{"compound": "Ta3W2Fe", "space_group": "P4/mmm, No. 123", "system": "Fe-site Os, 1 in 4", "method": "N12", "electronic density of states near the Fermi level (within about 0.4 eV) [states/eV per atom]": 0.670, "spin polarization around the Fermi energy [%]": 16.99, "net spin magnetic moment per cell [Bohr magnetons]": 1.859, "maximum atom-resolved spin moment [Bohr magnetons]": 1.007}
{"compound": "Sr2Ta5O9", "space_group": "P4/mmm, No. 123", "system": "neutral vacant Ta site (6-fold site), 32-atom cell", "method": "DFT (PBEsol)", "electronic density of states near the Fermi level (within about 0.4 eV) [states/eV per atom]": 0.147}
{"compound": "Sc2Ni12P7", "space_group": "P-6, No. 174", "system": "Sc-site Hf (15-fold site), 1 in 4", "method": "HSE06 hybrid DFT", "electronic density of states near the Fermi level (within about 0.4 eV) [states/eV per atom]": 0.316}
{"compound": "ZrTaNb4N6", "space_group": "P3m1, No. 156", "system": "Nb-site Sb (site 4 of 4), 1 in 16", "method": "r2SCAN-L", "electronic density of states near the Fermi level (within about 0.4 eV) [states/eV per atom]": 0.291}
{"compound": "NbW3S5Te3", "space_group": "P3m1", "system": "As substituting for S (site 3 of 5), 1 in 15", "method": "HSE06+D3(BJ)", "remark": "doubtful", "electronic density of states near the Fermi level (within about 0.4 eV) [states/eV per atom]": 0.332}
{"compound": "Pd4Au3Al", "space_group": "I4/mmm, No. 139", "system": "neutral vacant Au site (next to 4 Al and 8 Pd), 32-atom cell", "method": "r2SCAN meta-GGA", "electronic density of states near the Fermi level (within about 0.4 eV) [states/eV per atom]": 0.335}
{"compound": "SrWGaO5", "space_group": "C2/c", "method": "r2SCAN meta-GGA", "electronic density of states near the Fermi level (within about 0.4 eV) [states/eV per atom]": 0.323}
{"compound": "Au6Cu5In", "space_group": "P2/m, No. 10", "method": "vdW-DF3-opt2", "electronic density of states near the Fermi level (within about 0.4 eV) [states/eV per atom]": 0.300}
{"compound": "TaCoAl5", "space_group": "P4/mmm, No. 123", "system": "Co-site Ir, 1 in 4", "method": "r2SCAN+rVV10", "electronic density of states near the Fermi level (within about 0.4 eV) [states/eV per atom]": 0.433}
{"compound": "ScTaCr4", "space_group": "F-43m", "system": "neutral Cr vacancy, 24-atom cell", "method": "mBEEF", "electronic density of states near the Fermi level (within about 0.4 eV) [states/eV per atom]": 0.926}
{"compound": "Ti4ZnAl11", "space_group": "P4mm, No. 99", "system": "Al-site Cd (site 4 of 7), 9.09% Cd", "method": "HSE06 hybrid DFT", "electronic density of states near the Fermi level (within about 0.4 eV) [states/eV per atom]": 0.310}
{"compound": "Ca6O5F", "space_group": "C2/m, No. 12", "system": "O-site Cl (site 3 of 3), 1 in 15", "method": "r2SCAN+SOC", "electronic density of states near the Fermi level (within about 0.4 eV) [states/eV per atom]": 0.225}